compound  space group  system  theory  remark  result
Al4Sb3As  P-43m  interstitial phosphorus atom, an ordered alloy  DD-RSH-CAM  a lower state may be missing; spin-orbit coupling matters here, and is left out; this method missed its lab check  (+/-) charge transition level above the VBM 0.63 eV; (+/-) charge transition level below the CBM 0.85 eV
RuSi  Pm-3m  silver substituting for silicon  DFT-r2SCAN  not checked against measurements; may not be converged with the cell's size  heat of solution of silver (references: bulk Ag and bulk Si) 2.20 eV
*MoF5 + *SiI3 → *MoF4 + *SiFI3 on Si-terminated Mo5Si3(110)  -  -  optB88-vdW//rev-vdW-DF2  this method puts whole depositions too far uphill  ΔE_rxn (species adsorbed separately) 0.88 eV
quartz (SiO2)  P3221  zirconium substituting for silicon neighboring zirconium substituting for silicon, charge -1, spin 1/2, about C1 symmetry, nucleus: O with 1 Si at 1.59 Å and 1 Zr at 1.97 Å, 1.97 Å from the atom with the most spin  DFT-HSE06  a lower, rearranged state exists  N_p↑ − N_p↓ in the atom's PAW sphere 0.007 electrons
the gas-phase ion-pair formation e⁻ + Mn(OH)(acac) → Mn(acac)⁺ + OH⁻ + e⁻  -  acac: acetylacetonato  B2GP-PLYP-D3(BJ)//ωB97X-D3(BJ)  not checked against measurements  reaction threshold energy from thermochemistry at 0 K 8.82 eV
adsorbed AlI3 on the aluminum-terminated (001) surface of θ-phase CuAl2 precovered by 8.2 chlorine atoms per square nanometer  -  1.46 nm² cell  rev-vdW-DF2  a rough estimate, and no saddle  molecular penetration barrier of the covering layer, gas-phase reference 0.17 eV
decomposition of surface-bound BH3 to surface-bound BH2 and H on Mo(110) with 10.7 coadsorbed O atoms per nm²  -  1.12 nm² cell  r2SCAN+rVV10//rev-vdW-DF2  the same calculation in rev-vdW-DF2 missed its lab check on clean surfaces' barriers; the layer has a lower arrangement that the search missed; the layer rearranges into a higher form than its reference, and a lower one may exist; any barrier to entering the layer is left out  apparent activation energy relative to the gas-phase reactant -2.26 eV
(100) surface of Si0.5Ge0.5, reconstructed p(2×2) with buckled dimers and initially bare, after adsorbing 4.9 Cl per square nanometre  -  1.23 nm² cell  r2SCAN+rVV10  from a provisional projection; one random arrangement of the alloy  mean ICOHP of the intact back bonds to Ge, Si before the modification (surface Ge bonded to 1 Cl of the added atoms) -4.74 eV; mean ICOHP of the intact back bonds to Ge, Si after the modification (surface Ge bonded to 1 Cl of the added atoms) -5.06 eV
beta-Ga2O3  -  tungsten substituting for gallium, charge 0, spin 3/2, on the Ga site with 6 O at a mean 2.00 Å, about Cs symmetry, nucleus: Ga with 6 O at 1.93 to 2.09 Å, 3.13 Å from the atom with the most spin, mean of 2 alike  DFT-HSE06  the isotropic part lacks core polarization  A_iso(⁶⁹Ga) 53.5 MHz; axial hyperfine coupling constant b of ⁶⁹Ga (with A∥ = a + 2b) 0.79 MHz
AbBcA BaCcB to AbBcA CbAaC sliding transition in a bilayer of α-In2Se3-type In2S3 with the fourfold sides outward  -  at -4% biaxial strain, sites lettered from the bottom, anions in capitals  DFT (LDA)  the same calculation in r2SCAN+rVV10 missed its lab check; a layer's own planes slip at some shifts, so it may keep its form only by symmetry  width of a shear stacking boundary according to the Frenkel-Kontorova model 3.82 nm
non-crystalline Ga-Zn oxide of metal composition Ga:Zn = 1:5  -  Zn atom (bonded to 5 O at 2.01 to 2.11 Å), defect-free, quenched sample 3  HSE06 on r2SCAN geometries  such values missed their lab check; a learned potential made the glass  nuclear quadrupole coupling constant C_Q of ⁶⁷Zn 13.8 MHz
amorphous H12Si108 (a-Si:H, 10 at.% H)  -  one Kr atom, at one cell's bottleneck, in a ring of 11 Si atoms, centred 1.74 Å from the nearest atom of the undisturbed glass, closest contact Kr to H 2.46 Å  r2SCAN+rVV10  a learned potential made the glass; bonds of the glass change  distance covered in the barrier-crossing hop 7.7 Å; maximum net host-atom displacement Δr_max for the jump 1.9 Å; migration energy E_m for that individual jump from its shallower side, computed with coarser settings 1.28 eV; single-hop migration barrier from the deeper site (coarser settings) 5.14 eV
bimolecular gas-phase exchange RhF6 + TiCl4 → RhClF5 + TiCl3F  -  -  ωB97M-V//ωB97X-D3(BJ)  not checked against measurements  enthalpy change from reactants to products at 298 K -80.3 kJ/mol; free enthalpy of reaction Δ_rG at 100 °C and 1 bar -95.4 kJ/mol; free enthalpy of reaction Δ_rG at 200 °C and 1 bar -99.4 kJ/mol; free enthalpy of reaction Δ_rG at 300 °C and 1 bar -103.4 kJ/mol; free enthalpy of reaction Δ_rG at 400 °C and 1 bar -107.5 kJ/mol
anatase TiO2  I41/amd  manganese substituting for titanium, charge -1, spin 2, about D2d symmetry, nucleus: Ti with 6 O at 1.92 to 2.02 Å, 3.02 Å from the atom with the most spin, mean of 4 alike  DFT-HSE06  -  N↑ − N↓ in the atom's Voronoi cell 0.009 electrons; atomic s spin population ρ_s (PAW sphere) 0.001 electrons; d contribution to the site's PAW-sphere spin magnetisation 0.009 electrons
gaseous ZrF4(OH2)  -  name: aquatetrafluorozirconium  G0W0@ωB97X-D3(BJ)//ωB97X-D3(BJ)  not checked against measurements  negative of the energy of occupied level 1 relative to vacuum, counted from the highest, degenerate levels grouped 14.4 eV; negative of the energy of occupied level 2 relative to vacuum, counted from the highest, degenerate levels grouped 14.7 eV; negative of the energy of occupied level 3 relative to vacuum, counted from the highest, degenerate levels grouped 15.2 eV; negative of the energy of occupied level 4 relative to vacuum, counted from the highest, degenerate levels grouped 15.7 eV; negative of the energy of occupied level 5 relative to vacuum, counted from the highest, degenerate levels grouped 15.9 eV; negative of the energy of occupied level 6 relative to vacuum, counted from the highest, degenerate levels grouped 17.6 eV
InGaZnO4  P2/m  vacant zinc site, with its cations ordered, net spin 0 μB at charge 0 and 1 μB at charge -1, in a metastable form at charge 0  HSE06 + one-dimensional multiphonon theory  one charge is never the lowest (negative U); may be a broken-symmetry spin state; the carrier's state changes on the way, so the curve is extrapolated; the carrier changes its orbital on the way; from an extrapolated curve; other routes probably dominate; such values missed their lab check badly, and real capture can be far faster  direct NMP electron capture cross section, 300 K, charge state 0 1.6e-24 cm²; direct NMP electron capture cross section, 450 K, charge state 0 1.7e-23 cm²; direct multiphonon electron capture coefficient at 300 K for the defect in charge state 0 3.8e-17 cm³/s